{"compound": "Al2SiTe", "space_group": "#122", "system": "temperature: 300", "method": "HSE", "BTE-predicted c-direction phonon thermal conductivity κph at 300 K in HSE06 [W m-1 K-1]": 14.99}
{"compound": "GeInSe", "space_group": "#166", "system": "temperature: 300", "method": "HSE06+D3", "BTE-predicted c-direction phonon thermal conductivity κph at 300 K in HSE06 [W m-1 K-1]": 2.76}
{"compound": "BeTe4Zn3", "space_group": "#121", "system": "temperature: 300", "method": "HSE", "BTE-predicted c-direction phonon thermal conductivity κph at 300 K in HSE06 [W m-1 K-1]": 13.32}
{"compound": "AgCu2PS4", "space_group": "#31", "system": "temperature: 300", "method": "HSE", "BTE-predicted c-direction phonon thermal conductivity κph at 300 K in HSE06 [W m-1 K-1]": 1.16}